Calculated properties

compound & case & theory & remark & result \\
\hline
(2×1)-reconstructed Si(100) surface with each dimer atom capped by a single H & etch step (*Si)2(*SiH)SiH + F2(g) → (*Si)(*SiH)SiHF + *SiF (F2 breaking the Si-Si back bond; biaxially strained by -2%), 1.14 nm² supercell & HSE06-D3(BJ)//r2SCAN+rVV10 & not checked against measurements & reaction energy (from the separated reactants to the product) -6.54 eV \\
layered hexagonal phase of ZnO with hafnium on 4.17% of the cation sites and a compensating cation-vacancy concentration of 4.17% of those sites, constrained to stay flat & σ = 0, single SQS configuration, Zn$_{44}$Hf$_2$O$_{48}$ & r2SCAN+rVV10 & not checked against measurements & lattice constant a 3.425 Å; lattice constant c 4.450 Å \\
reaction Mo(C6H6)2(g) → Mo(s) + C6H6(g) + 3 C2H2(g) & - & RPBE//rev-vdW-DF2 & this method missed its lab check, putting depositions too far uphill & electronic reaction energy 4.78 eV; reaction free energy with each gas at 1 bar (200 °C) 1.99 eV; reaction free energy with each gas at 1 bar (300 °C) 1.47 eV; reaction free energy with each gas at 1 bar (400 °C) 0.94 eV \\
Nb_Ge-doped rutile-type GeO$_2$ (P42/mnm) at 4.17% Ge-site occupancy (1.5×10^21 cm^-3) & neutral dopants in a periodic supercell, undoped r2SCAN lattice parameters, without SOC & r²SCAN & not checked against measurements & share of the conduction band edge on Nb 0.6 %; spin splitting of the conduction band edge (minority minus majority) 0.007 eV \\
beta-SiC & H$_{\mathrm{i}}$-O$_{\mathrm{C}}$ complex, 3C structure, +1 charge state, C2v site symmetry & RPBE at r2SCAN's lattice & - & mean distance from H to 2 Si neighbours (for the defect's H, 90-site cell, one k-point) 1.618 Å; mean distance from O to 2 Si neighbours (for the defect's O, 90-site cell, one k-point) 1.746 Å \\
amorphous In-Ga-Zn oxide (In:Ga:Zn = 2:1:2) & Zn atom (bonded to 3 O; to 4 O without the defect; 1.99 Å from the defect) at an O vacancy (charge 0; the missing O was bonded to 1 In, 1 Ga and 1 Zn; nearest metals Ga at 1.6 Å, In at 1.6 Å, Zn at 2.0 Å, In at 3.3 Å and Zn at 3.4 Å) & r²SCAN & not checked against measurements; a learned potential made the glass; with the core hole its sign may differ & initial-state Zn 1s binding-energy shift (relative to its element's mean in the defect-free film) 1.00 eV; initial-state Zn 1s binding-energy shift (relative to the same atom without the defect) 1.11 eV \\
amorphous InGaZnO$_4$ with an amorphous Al$_2$O$_3$ overlayer & O vacancy with added S (charge +2; 5.6 Å into the amorphous Al2O3 from the interface; nearest its centre are S at 0.0 Å, O at 1.6 Å and Al at 2.3 Å) in a stack & PBEsol on HSE06 geometries & atoms' shifts narrowly missed their lab check; one small model of the interface; includes a wider rearrangement of the stack & initial-state O 1s binding-energy shift caused by the defect (one atom 3.3 Å from the defect's centre, the 2nd highest in value of 3 sorts there) 0.71 eV; initial-state O 1s binding-energy shift caused by the defect (one atom 3.3 Å from the defect's centre, the highest in value of 3 sorts there) 1.02 eV; initial-state Al 2p binding-energy shift caused by the defect (one atom 3.3 Å from the defect's centre) 0.48 eV \\
SiH3Cl adsorbed on bare monoclinic HfO2(-111) & coverage 0.76 per nm², intact & rev-vdW-DF2//r2SCAN+rVV10 & not checked against measurements; partly dissociated, with a bond stretched by over 18%; at best metastable, as a reacted form is lower in r2SCAN+rVV10 & adsorption energy (negative if bound) -1.33 eV \\